We ran r2SCAN ΔSCF on r2SCAN+rVV10 geometries on an O atom (in C4H9O; bonded to C, and to 2 Mo of the surface) of reacted Hf(OtBu)4 (split into C12H27HfO3 (on O) and C4H9O (on Mo)) on Mo(110), with half a layer of O in threefold hollows (2×1) (coverage 0.55 per nm²) (remark: not checked against measurements; other products may be lower) and found that its core-level O 1s binding-energy shift (relative to O bonded to C and Hf in gaseous Hf(OtBu)4, after adding the adsorbate-free surface's work function) is -0.37 eV, its initial-state part of the O 1s shift (relative to O bonded to C and Hf in gaseous Hf(OtBu)4, after adding the adsorbate-free surface's work function) is 2.27 eV and its final-state (screening) part of the O 1s shift (relative to O bonded to C and Hf in gaseous Hf(OtBu)4, after adding the adsorbate-free surface's work function) is -2.64 eV.
We ran HSE06 ΔSCF on r2SCAN geometries on an O atom (neighbours Ga at 1.86 Å (which has 3 O), Zn at 1.96 Å (4 O), Zn at 2.02 Å (5 O), Zn at 2.03 Å (5 O); 2.9 Å from the defect) at an O vacancy (charge 0; the missing O was bonded to 1 In, 1 Ga and 2 Zn; nearest metals Ga at 1.4 Å, Zn at 1.6 Å, Zn at 1.7 Å, In at 2.7 Å and Zn at 3.3 Å) in a-InGaZnO (In:Ga:Zn = 5:1:6) (remark: not checked against measurements; a learned potential made the glass) and found that its ΔBE(O 1s) relative to the O mean in the defect-free film is 0.61 eV.